First-principles data

Task: estimate the DFT (PBEsol) result for the band of the O-H stretch of OH bonded to two Al (the higher in wavenumber of 2 such; 3 modes per cell) at the reacting site before the step O-H* + Si(nPr)Cl3 → O-Si(nPr)Cl2* + HCl on hydroxylated α-Al₂O₃(0001) with a bridging OH density of 15.3 nm⁻² (1.4 nm² supercell) (remark: such values missed their lab check in r2SCAN+rVV10).
Answer: intensity-weighted ⟨ν̃_harm⟩ 3757 cm-1

Task: estimate the r2SCAN+rVV10 result for the band of the symmetric N-C stretch of CH3 bonded to N (3 modes per cell) at the reacting site after the step Mg-O-H* + Hf(NMe2)4 → Mg-O-Hf(NMe2)3* + HNMe2 (earlier: MgCp2 binds at O-H and loses Cp as CpH, then H2O replaces the grafted group's Cp with OH, releasing CpH) on α-cristobalite SiO₂(101) surface with 4.9 single silanol groups per nm² (1.6 nm² supercell) (remark: such values missed their lab check in r2SCAN+rVV10; the product may have lower forms).
Answer: intensity-weighted ⟨ν̃_harm⟩ 959 cm-1 and harmonic frequency with H replaced by D 831 cm-1

Task: estimate the DFT (PBEsol) result for the band of the twist of GeH2 bonded to Ge and Si (mixed with the wag of GeH2 bonded to Ge and Si; one mode per cell) at the reacting site after the step Ge2H6(g) → Ge2H5* + H* (at the two atoms of one dimer (bare Si and bare Si)) on H/Si(001)-(2×1) (fully covered apart from the reacting sites) (2.4 nm² supercell) (remark: the product may have lower forms).
Answer: vibrational frequency in the harmonic approximation 614 cm-1

Task: estimate the r2SCAN+rVV10 result for the band of the bend of CH bonded to two C, Pt and Ru (the 6th highest in wavenumber of 8 such; one mode per cell) at the reacting site after the step Pt(MeCp)Me3 → C9H15Pt* + H* (Pt(MeCp)Me3 dissociates at a C-H bond of the ring's methyl) on pristine Ru(0001) slab (1.0 nm² supercell) (remark: such values missed their lab check in r2SCAN+rVV10; the product may have lower forms).
Answer: vibrational frequency in the harmonic approximation 864 cm-1

Q: What does HSE06-D3(BJ) give for the band of the bend of NH bonded to Ru and Si (mixed with the bend of CH bonded to two C and Ru; the higher in wavenumber of 2 such; one mode per cell) at the reacting site after the step N-H* + RuCp2 → N-Ru(C5H5)* + CpH on β-Si3N4(0001) with 6.0 NH2 and 6.0 NH per nm² (1.5 nm² cell) (remark: such values missed their lab check in r2SCAN+rVV10; the product may have lower forms)?
A: The vibrational frequency in the harmonic approximation is 1045 cm-1.

Task: estimate the r2SCAN+rVV10 result for the band of the Hf-Cl stretch of Cl bonded to Hf (mixed with the Hf-O stretch of OH bonded to two Hf; one mode per cell) at the reacting site before the step O-H* + (O)2HfCl2* → (O)3HfCl* + HCl (earlier: HfCl4 binds at O-H and loses Cl as HCl, then the grafted group loses Cl as HCl to another O-H; one surface proton had also moved) on hydroxylated monoclinic HfO2(001), with 7.6 bridging OH per nm² (1.1 nm² cell) (remark: such values missed their lab check in r2SCAN+rVV10; less sure, as it couples to atoms that were held).
Answer: vibrational frequency in the harmonic approximation 369 cm-1 and harmonic frequency with H replaced by D 372 cm-1

Q: What does DFT (PBEsol) give for the band of the bend of OH bonded to three La (mixed with the antisymmetric La-O stretch of O bonded to Hf and three La; skeletal bend at La bonded to eight O; the 4th highest in wavenumber of 4 such; one mode per cell) at the reacting site before the step O-H* + O-HfCl3* → (O)2HfCl2* + HCl (earlier: HfCl4 binds at O-H and loses Cl as HCl) on hydroxylated hexagonal La₂O₃(0001) at a coverage of 10.0 OH per nm² (1.2 nm² supercell) (remark: such values missed their lab check in r2SCAN+rVV10; one of several forms of this termination; less sure, as it couples to atoms that were held)?
A: The vibrational frequency in the harmonic approximation is 409 cm-1.

Task: estimate the HSE06 at r2SCAN's lattice result for the (Y_{Zr} + N_{O}) complex in ordered Hf₀.₅Zr₀.₅O₂ (Pc) (polar orthorhombic phase, Hf and Zr in alternate (001) planes, charge +3, at a 3-fold site of O, C1 symmetry, local vibrational mode: the highest of 2, mainly a stretch of O-N) (remark: its lab check passed, but had no case like this).
Answer: vibrational frequency in the harmonic approximation 1225 cm-1

Q: What does DFT (PBEsol) give for the band of the wag of SH2 bonded to Zn (mixed with the rock of SH2 bonded to Zn; the higher in wavenumber of 2 such; one mode per cell) at the reacting site before the step S-H* + SiMe3(NMe2) → S-SiMe3* + HNMe2 on zinc-blende ZnS(110), with one H2S for each top Zn, a third of them split into SH and H (1.2 nm² cell)?
A: The vibrational frequency in the harmonic approximation is 653 cm-1.

Task: estimate the DFT (r2SCAN) result for O on F's site next to a vacancy of F in CaF2 (Fm-3m) (charge -1, C2v symmetry, local vibrational mode: the 3rd highest of 3) (remark: may lie within the host's longitudinal optical band).
Answer: vibrational frequency in the harmonic approximation 458 cm-1 and harmonic vibrational frequency with ¹⁸O substituted for ¹⁶O at the defect O atom 446 cm-1

Task: estimate the RPBE at r2SCAN's lattice result for Sn on Ge's site next to interstitial F in zinc-blende SiGe (F-43m) (an ordered alloy, charge +1, C1 but nearly Cs symmetry, local vibrational mode: the highest of 5 found about its light atoms, mainly a stretch of Si-F) (remark: the defect has a further local mode, which wasn't calculated).
Answer: harmonic frequency calculated in the 64-atom host supercell with one k-point 646 cm-1

Task: estimate the r2SCAN+rVV10 result for the band of the torsion of CH3 bonded to three Mo (one mode per cell) at the reacting site after the step GaMe3 → GaMe2* + Me* on pristine Mo(110) slab (1.1 nm² supercell) (remark: such values missed their lab check in r2SCAN+rVV10; the product may have lower forms).
Answer: vibrational frequency in the harmonic approximation 447 cm-1 and harmonic frequency with H replaced by D 318 cm-1

Task: estimate the HSE06 at r2SCAN's lattice result for the (Si_{Zn} + N_{O}) complex in zinc(II) oxide (ZnO) (charge +1, Cs symmetry, local vibrational mode: the 2nd highest of 10) (remark: its lab check passed, but had no case like this).
Answer: vibrational frequency in the harmonic approximation 784 cm-1

Task: estimate the r2SCAN+rVV10 result for a gain peak (mostly the antisymmetric C-H stretch of CH3 bonded to N; the 2nd highest in wavenumber of 5 such) in the infrared difference spectrum (after less before, reacting groups only, field normal to the surface, 20 cm-1 line width) of the step Hf(NMe2)4 → Hf(NMe2)3* + NMe2* on pristine Al(111) slab (1.1 nm² supercell) (remark: such values missed their lab check in r2SCAN+rVV10; the product may have lower forms).
Answer: vibrational frequency in the harmonic approximation 3055 cm-1

Q: What does DFT (r2SCAN) give for the (V_{In} + Si_{In}) complex in indium(III) phosphide (InP) (charge -1, C1 symmetry, local vibrational mode: the 4th highest of 7, mostly of atoms other than the defect's Si, in a phonon gap) (remark: its lab check passed, but had no case like this; a nearby empty level may soften the modes too much)?
A: The vibrational frequency in the harmonic approximation is 272 cm-1.

Task: estimate the PBEsol at r2SCAN's lattice result for the (Si_{Ga} + Mn_{Ga}) complex in gallium(III) nitride (GaN) (charge +1, Cs symmetry, local vibrational mode: the 2nd highest of 8) (remark: may lie within the host's longitudinal optical band).
Answer: vibrational frequency in the harmonic approximation 762 cm-1

Task: estimate the PBEsol at r2SCAN's lattice result for the (Hᵢ + V_{P}) complex in gallium(III) phosphide (GaP) (charge 0, C2v symmetry, local vibrational mode: the 2nd highest of 3, a bend or wag of H across its bonds to Ga and Ga) (remark: the cell may be too small; may depend on the cell's size and k-points).
Answer: vibrational frequency in the harmonic approximation 710 cm-1

Q: What does RPBE at r2SCAN's lattice give for the point defect Nᵢ in aluminium nitride (AlN) (charge -1, Cs symmetry, local vibrational mode: the only one, an asymmetric N-N-Al stretch)?
A: The vibrational frequency in the harmonic approximation is 1099 cm-1.

Task: estimate the r2SCAN+rVV10 result for a gain peak (mostly the O-H stretch of OH bonded to two Ga) in the infrared difference spectrum (after less before, reacting groups only, field normal to the surface, 20 cm-1 line width) of the step O-GaMe2* + H2O → O-GaMe(OH)* + CH4 (earlier: GaMe3 binds at O-H and loses Me as CH4) on amorphous InGaZnO₄ surface carrying 6.9 × 10¹⁴ OH/cm² (1.2 nm² supercell) (remark: such values missed their lab check in r2SCAN+rVV10; one small patch, and a learned potential made the glass; the product may have lower forms).
Answer: vibrational frequency in the harmonic approximation 3813 cm-1

Q: What does r2SCAN+rVV10 give for the band of the antisymmetric C-H stretch of CH2 bonded to C and S (mixed with the antisymmetric C-H stretch of CH3 bonded to C; one mode per cell) at the reacting site after the step EtSH → SEt* + H* (EtSH dissociates at a bond to H) on pristine W(110) slab (1.1 nm² supercell) (remark: such values missed their lab check in r2SCAN+rVV10; the product may have lower forms)?
A: The vibrational frequency in the harmonic approximation is 3112 cm-1, the anharmonic vibrational frequency in the Morse approximation is 2982 cm-1 and the harmonic frequency with H replaced by D is 2310 cm-1.

Q: What does DFT (r2SCAN) give for the (P_{Si} + B_{Si}) complex in hafnium orthosilicate (HfSiO₄) (I4₁/amd) (charge 0, Cs symmetry, local vibrational mode: the 5th highest of 6, in a phonon gap) (remark: its lab check passed, but had no case like this)?
A: The vibrational frequency in the harmonic approximation is 781 cm-1, the ω_harm (defect B: ¹¹B → ¹⁰B) is 808 cm-1 and the ω_harm (¹⁶O→¹⁸O, one O at 1.51 Å from defect B) is 778 cm-1.

Q: What does DFT (r2SCAN) give for Cl on S's site next to O on S's site in 2H-MoS2 (P63/mmc) (2H polytype, at the measured lattice, charge +1, C3v symmetry, local vibrational mode: the 2nd highest of 3, 2-fold degenerate)?
A: The vibrational frequency in the harmonic approximation is 507 cm-1, the harmonic mode frequency computed with fewer finite displacements for comparison across exchange-correlation functionals is 509 cm-1 and the harmonic vibrational frequency with ¹⁸O substituted for ¹⁶O at the defect O atom is 482 cm-1.

Task: estimate the HSE06 at r2SCAN's lattice result for the (Ga_{As} + Be_{Ga}) complex in gallium(III) arsenide (GaAs) (charge -1, C3v symmetry, local vibrational mode: the highest of 2, 2-fold degenerate).
Answer: harmonic frequency calculated in the 64-atom host supercell with one k-point 560 cm-1

Q: What does RPBE at r2SCAN's lattice give for C on O's site next to N on O's site in β-Ga2O3 (C2/m) (charge +1, at a 3-fold site of O, C1 symmetry, local vibrational mode: the 2nd highest of 2) (remark: its lab check passed, but had no case like this; may lie within the host's longitudinal optical band)?
A: The vibrational frequency in the harmonic approximation is 814 cm-1.